Simulation summary

With DFT (r2SCAN), we obtain for Ti2AlC MAX phase (space group P63/mmc) (-2% uniaxial strain along [1-100]) a mean strain normal to the load axis of 0.344 %.

Calculations on CaAgTeF (space group P4/nmm) (+1% uniaxial strain along [001]) with hybrid DFT (HSE06) yield a mean strain normal to the load axis of -0.297 %.

With DFT (r2SCAN), we obtain for In5GaAlN7 (space group R3m) (-0.5% uniaxial strain along [0001]) a mean strain normal to the load axis of 0.098 %.

Calculations on RuLaBa<sub>2</sub>O<sub>6</sub> (space group R-3, #148) (uniaxial [0001] strain of +1%) with hybrid DFT (HSE06) yield a mean strain normal to the load axis of -0.336 %.

Calculations on γ-Nb<sub>4</sub>N<sub>3</sub> (space group I4/mmm, #139) (uniaxial [110] strain of -1.5%) with DFT (r2SCAN) yield a mean strain normal to the load axis of 0.424 %.

With r2SCAN+D3(BJ), we obtain for Nb2GeSe2 (space group R-3m) (-2.4% uniaxial strain along [1-100]) a mean strain normal to the load axis of 0.787 %.

Calculations on RhLiCs<sub>2</sub>F<sub>6</sub> (space group P-3m1, #164) (uniaxial [11-20] strain of +1%) with DFT-PBEsol yield a mean strain normal to the load axis of -0.242 %.

Calculations on Bi<sub>2</sub>Si<sub>3</sub>O<sub>9</sub> (space group P6<sub>3</sub>/m, #176) (uniaxial [1-100] strain of -1.2%) with DFT (r2SCAN) yield a mean strain normal to the load axis of 0.292 %.

With DFT (r2SCAN), we obtain for Ga<sub>4</sub>In<sub>3</sub>P<sub>3</sub>Sb<sub>4</sub> (space group R3m, #160) (uniaxial [0001] strain of +0.75%) a mean strain normal to the load axis of -0.166 %.

With DFT (r2SCAN), we obtain for AuCu<sub>3</sub>S<sub>2</sub> (space group R32, #155) (uniaxial [0001] strain of +3%) a mean strain normal to the load axis of -0.595 %.

With hybrid DFT (HSE06), we obtain for TlCs<sub>2</sub>Cl<sub>5</sub> (space group I4mm, #107) (uniaxial [110] strain of +1.5%) a mean strain normal to the load axis of -0.506 %.

Calculations on In3GaSe4 (space group P3m1) (-2.4% uniaxial strain along [11-20]) with r2SCAN+D3(BJ) yield a mean strain normal to the load axis of 0.617 %.